Simulation summary

compound  symmetry  system  theory  remark  result
hydroxylated monoclinic ZrO₂ (1̄11) with a bridging OH density of 4.5 nm⁻²  -  reaction O-H* + ZnEt2 → O-ZnEt* + C2H6 (first ligand exchange), cell area 1.33 nm²  transition-state theory on HSE06-D3(BJ)//r2SCAN+rVV10  r2SCAN+rVV10 missed its lab check on barriers; a higher saddle may lie on the way; a lower path may exist  base-10 logarithm of the forward reaction rate constant (s⁻¹) from the adsorbed complex at 100 °C -2.1; base-10 logarithm of the forward reaction rate constant (s⁻¹) from the adsorbed complex at 200 °C 0.9; base-10 logarithm of the forward reaction rate constant (s⁻¹) from the adsorbed complex at 300 °C 2.9; base-10 logarithm of the forward reaction rate constant (s⁻¹) from the adsorbed complex at 400 °C 4.3
1L CdCl₂ on 1L HfSe₂ in parallel orientation with AbC BcA registry  -  atomic planes listed from the bottom, A/B/C for anions, layers strained to share one in-plane unit cell  rev-vdW-DF2  not checked against measurements; sensitive to the choice of valence shells  energy difference ΔE from the AbC AbC configuration 10.11 meV per unit cell; interlayer distance between facing atomic planes 3.117 Å
conversion of adsorbed amidine HMe-amd to adsorbed amidinate Me-amd plus adsorbed H on RuAl(110), Al/Ru-terminated  -  HMe-amd: N,N'-dimethylacetamidine, Me-amd: N,N'-dimethylacetamidinate  optB88-vdW//rev-vdW-DF2  the same calculation in rev-vdW-DF2 missed its lab check  activation barrier relative to the adsorbed reactant 0.88 eV; transition-state energy relative to the gas-phase reactant -1.15 eV
Si₃N₄(0001) (β phase, NH₂: 6.0 nm⁻², NH: 6.0 nm⁻²)  -  C atom (in C9H24N3Zr; bonded to 3 H and N; one of 3 alike) of the adsorbed product of the step N-H* + Zr(NEtMe)4 → N-Zr(NEtMe)3* + HNEtMe, surface coverage 0.67 nm⁻²  r2SCAN on r2SCAN+rVV10 geometries  the product may have lower forms  Q_Bader of C (ground state) 0.39 e; net Bader charge of the core-ionized carbon atom, core-hole charge included -0.75 e; core-hole-induced increase in the adsorbate's Bader electron count (overestimates CT) 0.11; highest minus lowest initial-state C 1s core-level shift (CLS) among like atoms 0.38 eV
substitutional In on the Ti site in amorphous Ti₄₇N₃₃O₂₀  -  site-averaged  PBEsol on r2SCAN geometries  not checked against measurements; a learned potential made the glass; only 2 sites gave a value; sites were chosen for an easy hop of the host's atom  defect-pair binding energy with a neighbouring V_Ti (positive: attractive, negative: repulsive) 0.25 eV; migration barrier into a neighboring Ti vacancy 0.30 eV; Q − Q_self for the vacancy hop, with Ti as the self-diffusing atom (barrier difference less binding) -1.04 eV
wurtzite AlN  P6₃mc, hexagonal  N self-interstitial adjacent to a B-on-Al substitution (Nᵢ–B_Al), charge 0, spin 1/2, about Cs symmetry, nucleus: Al with 5 N at 1.86 to 2.28 Å, 2.28 Å from the atom with the most spin, mean of 2 alike  r2SCAN on HSE06 geometries  the isotropic part lacks core polarization  isotropic hyperfine parameter a for ²⁷Al 23.9 MHz; axial part b of the aluminum-27 hyperfine interaction (A∥ = A_iso + 2b) 2.81 MHz
MoTe₂ (2H polytype, P63/mmc) containing 5.4×10²⁰ Ru atoms per cm³ on 4.17% of its Mo lattice sites  -  bulk layered crystal, periodic neutral dopants, undoped r2SCAN+rVV10 lattice, site symmetry mm2, no SOC  TASK on r2SCAN+rVV10 geometries  not checked against measurements; another form is close in energy, and other methods may prefer it  VBM energy of the doped crystal relative to the pristine VBM, after alignment at the host cores -0.061 eV; unfolded spectral weight of the valence band maximum 88 %; Ru character at the top of the valence band 3.1 %; CBM shift upon doping, with host-core alignment -0.029 eV; Bloch character retained by the conduction band edge 55 %; Ru character of the CBM 3.5 %
zinc-blende GaAs  -  S-on-As substitution adjacent to a N-on-As substitution (S_As–N_As), charge +1, Cs symmetry, local vibrational mode: the highest of 3  r²SCAN  the cell may be too small  KE(defect N)/KE(mode) 0.94; fractional contribution to the mode kinetic energy from a Ga neighbour 2.04 Å away from the N of the defect 0.04; displacement angle θ relative to ⟨111⟩ (defect N) 18 °